First-principles data

Q: What does the study of adsorption in HSE06 (starting from r2SCAN's structures) give for a half-Heusler LiAlSi(110) slab (remark: at this coverage)?
A: The HSE06 ΔE_ads(H) is -0.11 eV.

Task: estimate the the study of adsorption in HSE06 (starting from r2SCAN+rVV10's structures) result for a Cu2CdSnSeS3(010) slab [Cm].
Answer: HSE06 ΔE_ads(H) 0.45 eV

Q: What does the study of adsorption in HSE06 (starting from r2SCAN+rVV10's structures) give for a Rb4HgSe3(010) slab [Cc]?
A: The HSE06 ΔE_ads(H) is 0.52 eV.

Task: estimate the the study of adsorption in HSE06 (starting from r2SCAN's structures) result for the (51-1) surface of Pd8Ge2Sb [C2/m].
Answer: HSE06 ΔE_ads(H) -0.47 eV, HSE06 ΔE_ads(S) -1.271 eV and HSE06 adsorption energy of H relative to that of S 0.80 eV

Q: What does the study of adsorption in HSE06 (starting from r2SCAN's structures) give for a Zr3Te(001) slab [I-4]?
A: The HSE06 ΔE_ads(H) is -1.05 eV.

Task: estimate the the study of adsorption in HSE06 (starting from r2SCAN's structures) result for a Ru3PdAl4(001) slab [Pmmm].
Answer: HSE06 ΔE_ads(H) -0.91 eV, energy of adsorption of CO from the Heyd–Scuseria–Ernzerhof (HSE06) functional -2.396 eV and HSE06 adsorption energy of H relative to that of CO 1.49 eV

Q: What does the study of adsorption in HSE06 (starting from r2SCAN's structures) give for a HfTi2Ge(110) slab [P4_2/n]?
A: The HSE06 ΔE_ads(H) is -1.213 eV.

Q: What does the study of adsorption in HSE06 (starting from r2SCAN's structures) give for the (100) surface of HfTiN [Cmmm]?
A: The HSE06 ΔE_ads(H) is -1.19 eV, the HSE06 ΔE_ads(N) is -2.23 eV and the HSE06 adsorption energy of H relative to that of N is 1.04 eV.

Task: estimate the the study of adsorption in HSE06 (starting from r2SCAN+rVV10's structures) result for a LaSbS3(100) slab [P2_1/c].
Answer: HSE06 ΔE_ads(H) 0.71 eV

Q: What does the study of adsorption in HSE06 (starting from r2SCAN+rVV10's structures) give for a Cu2BeSnTe4(112) slab [I-42m] (slab: large)?
A: The HSE06 ΔE_ads(H) is -0.66 eV.

Q: What does the study of adsorption in HSE06 (starting from r2SCAN+rVV10's structures) give for a Sr2SnS4(110) slab [Ama2]?
A: The HSE06 ΔE_ads(H) is 0.76 eV.

Q: What does the study of adsorption in HSE06 (starting from r2SCAN's structures) give for a ReSbO6(01-12) slab [R-3]?
A: The HSE06 ΔE_ads(H) is -0.95 eV.

Task: estimate the the study of adsorption in HSE06 (starting from r2SCAN's structures) result for a Ti8GeSi7(1-11) slab [P-1].
Answer: HSE06 ΔE_ads(H) -0.263 eV

Task: estimate the the study of adsorption in HSE06 (starting from r2SCAN+rVV10's structures) result for a P2S7(101) slab [P-1].
Answer: HSE06 ΔE_ads(H) 0.91 eV

Task: estimate the the study of adsorption in HSE06 (starting from r2SCAN's structures) result for a W3NiB3(113) slab [Cmcm].
Answer: HSE06 ΔE_ads(H) -0.925 eV

Task: estimate the the study of adsorption in HSE06 (starting from r2SCAN's structures) result for a Ca3C3Cl2(130) slab [Cmcm] (remark: at this coverage).
Answer: HSE06 ΔE_ads(H) 0.41 eV